With DFT (r2SCAN), we obtain for the Zr-Ru-Zn compound Zr8Ru3Zn [P4/mmm, tetragonal] a magnetic moment per atom of 0.00 μB/atom. With DFT (r2SCAN), we obtain for sodium calcium bromide (NaCaBr3) [R-3, rhombohedral] a magnetic moment per atom of 0.00 μB/atom. With r²SCAN+rVV10, we obtain for realgar (As4S4) [P21/c] a magnetic moment per atom of 0.00 μB/atom. Calculations on wurtzite ZnSe [P63mc] with DFT (r2SCAN) yield a magnetic moment per atom of 0.00 μB/atom.